Computed values

- MgZn<sub>3</sub>S<sub>2</sub>Se<sub>2</sub> (P3m1), at 4 GPa: PBE+D3(BJ) electron band mass 0.17 m_e
- FeCo<sub>2</sub>Ni<sub>3</sub> (C2/m), at 20 GPa: WC net spin moment 1.3 Bohr magnetons per atom
- Na4CaCS (P-6m2): r²SCAN (remark: doubtful) density of states within about 0.2 eV of the Fermi energy 0.084 states/eV per atom
- Cu<sub>2</sub>ZnSnSSe<sub>3</sub> (Cm), +3% biaxial strain in the (001) plane: PBE+D3 computed energy gap 0.0 eV [expt.: Cu2ZnSn(S0.25Se0.75)4 (alloy, kesterite, I-4): optical gap = 1.1 eV (film, solar cell absorber, S/(S+Se) ratio by EDS, external quantum efficiency)]
- InAlSb2 (P3m1): PET-OMat-S (machine-learned potential) formation energy -0.1 eV per atom
- Li<sub>2</sub>TaNbO<sub>6</sub> (R3), +2% uniaxial strain along [0001]: HSE06@PBE computed energy gap 5.4 eV
- hexagonal GeSb<sub>4</sub>Te<sub>7</sub>, +2.4% biaxial strain in the (0001) plane: rVV10 strain energy per atom 7.578 meV/atom, half-trace of the in-plane stress tensor (compression negative) 1.490 GPa
- Rb3NbO8 (I-42m): SCAN (remark: doubtful: it includes the strain energy of another functional's geometry) formation energy -1.6 eV per atom
- ordered W<sub>0.5</sub>Mo<sub>0.5</sub>Sb (P-6m2): GGA-PBE density of states within about 0.2 eV of the Fermi energy 0.515 states/eV per atom, mean Fermi speed 4.983 10⁵ m/s
- TaSnC<sub>2</sub> (P-4m2): GGA-PBEsol formation energy 0.6 eV per atom
- CuZnAsCl (Cm): PBE+D3(BJ) (remark: doubtful) density of states within about 0.4 eV of the Fermi energy 0.229 states/eV per atom
- In5PAs4 (Cm): GFN1-xTB (tight binding) elastic Debye temperature θ<sub>D</sub> 186.5 K
- CsLiAu2Cl6 (I-4m2), at 4.5 GPa: HSE06 computed energy gap 0.0 eV
- BeIn<sub>2</sub>SiC<sub>2</sub> (P-6m2): rev-vdW-DF2 atomic volume 16 Å3/atom
- Sn3Ge3N8 (P-6), -1% uniaxial strain along [1-100]: GGA-PBEsol lattice constant c 3.245 Å, ρ 5.760 g/cm³, mean NN distance 1.896 Å, shortest Ge nearest-neighbour distance 1.831 Å, longest Ge–X distance (X = first-shell neighbor) 1.896 Å, average transverse strain 0.268 %
- Ca3In (Fm-3m), -1% biaxial strain in the (001) plane: WC density of states within about 0.2 eV of the Fermi energy 0.667 states/eV per atom, mean Fermi speed 4.120 10⁵ m/s, strain energy per atom 0.594 meV/atom, half-trace of the in-plane stress tensor (compression negative) -0.292 GPa
- ordered MoS<sub>0.75</sub>Te<sub>1.25</sub> (Cm), -1.5% uniaxial strain along [100]: HSE06@PBE computed energy gap 0.6 eV
- 2H-CuInO<sub>2</sub> (P6<sub>3</sub>/mmc): MACE-MPA-0 (machine-learned potential) lowest zone-centre optic mode frequency (negative when imaginary) 32.97 cm^-1
- galaxite (MnAl<sub>2</sub>O<sub>4</sub>): PBE+U computed k-mesh bandgap (can be wider than the actual bandgap, values under 0.1 eV given as 0) 3.15 eV
- In<sub>4</sub>AlGaSe<sub>3</sub>S<sub>3</sub> (Cm), -2% biaxial strain in the (001) plane: LDA computed lowest direct bandgap 1.459 eV
- CoNi<sub>2</sub>Cu<sub>2</sub> (R3m): SevenNet-l3i5 (machine-learned potential) (remark: without LO-TO splitting) ω<sub>max</sub>(Γ) 312 cm^-1
- GeSi<sub>2</sub>O<sub>6</sub> (C222): GGA-PBE (remark: doubtful) directional harmonic mean hole mass ⟨1/m<sub>h</sub>*⟩⁻¹ 2.853 m_e
- Al2NP (R3m): MACE-MPA-0+D3(BJ) (machine-learned potential) bulk elastic modulus 115 GPa
- W<sub>3</sub>MoS<sub>6</sub>Te<sub>2</sub> (Pm), -0.75% biaxial strain in the (001) plane: r2SCAN+D3(BJ) directional harmonic mean hole mass ⟨1/m<sub>h</sub>*⟩⁻¹ 0.920 m_e, strain energy per atom 1.861 meV/atom, half-trace of the in-plane stress tensor (compression negative) -1.903 GPa
- ordered Sn<sub>0.625</sub>Ge<sub>0.375</sub>O (Cm), at 0.5 GPa: LDA directional harmonic mean hole mass ⟨1/m<sub>h</sub>*⟩⁻¹ 1.603 m_e
- CoNiP<sub>2</sub> (P4/mmm): LDA density of states within about 0.2 eV of the Fermi energy 0.632 states/eV per atom, mean Fermi speed 3.962 10⁵ m/s
- Pt<sub>2</sub>Ni<sub>3</sub>Ge<sub>2</sub>Si<sub>3</sub> (P3m1), at 12 GPa: r²SCAN relative change in volume ΔV/V<sub>0</sub> -7.574 %
- GeSnSi<sub>4</sub>N<sub>8</sub> (P1), +2.4% uniaxial strain along [100]: SevenNet-l3i5 (machine-learned potential) strain energy per atom 6.680 meV/atom, stress along the uniaxial loading direction (positive for tension) 8.024 GPa
- ScYO<sub>3</sub> (R3c), -2.25% uniaxial strain along [0001], other dimensions held: mBJ electron band mass 2.97 m_e
- NbMoN<sub>2</sub> (P-3m1), P-3m1 order with 25% unlike pairs: GGA-PBEsol atomic volume 10 Å3/atom
- Cs<sub>2</sub>SnGeCl<sub>6</sub> (Pm): AM05 electron band mass 2.96 m_e
- InAl<sub>2</sub>AsBi<sub>2</sub> (Cm): GGA-PBEsol (remark: doubtful) arithmetic mean of the Voigt and Reuss shear moduli 23.33 GPa, Young's modulus (Voigt–Reuss–Hill average) 60.08 GPa, Poisson's ratio ν<sub>H</sub> in the Hill approximation 0.288, polycrystalline P-wave velocity 3.600 km s⁻¹, speed of sound (shear waves, polycrystal) 1.965 km s⁻¹, elastic Debye temperature θ<sub>D</sub> 209.3 K